Computed values

| Compound | System | Method | Remark | Result |
|---|---|---|---|---|
| amorphous SiBCN containing 8 atomic percent hydrogen (modeled as Si$_{28}$B$_{24}$N$_{54}$C$_{8}$H$_{10}$) | one Xe atom, static, min.-energy site, 1 cell, d(center–nearest atom) = 2.94 Å in pristine glass, min. contact d(Xe···H) = 2.95 Å | r2SCAN+rVV10 | the glass is a bond-switching model | largest harmonic wavenumber of the guest species with the host immobilized 40 1/cm; harmonic wavenumber ν̃ of the 2nd highest guest mode in a rigid glass matrix 30 1/cm; harmonic vibrational frequency of the guest's 3rd highest mode with the glass atoms frozen 10 1/cm |
| amorphous Ta2O5 | one triplet O2 molecule, at one cell's bottleneck, in a ring of 6 Ta and 6 O atoms, centred 1.67 Å from the nearest atom of the undisturbed glass, closest contact O to O 2.32 Å, at the transition state | r2SCAN+rVV10 | a learned potential made the glass; bonds of the glass change; the search can miss sites where the gas takes an electron or reacts | largest harmonic wavenumber of the guest species with the host immobilized 1450 1/cm; harmonic wavenumber ν̃ of the 2nd highest guest mode in a rigid glass matrix 350 1/cm; harmonic vibrational frequency of the guest's 3rd highest mode with the glass atoms frozen 280 1/cm; 4th highest harmonic frequency from the guest-only partial Hessian 260 1/cm; 5th highest harmonic frequency from the guest-only partial Hessian 220 1/cm |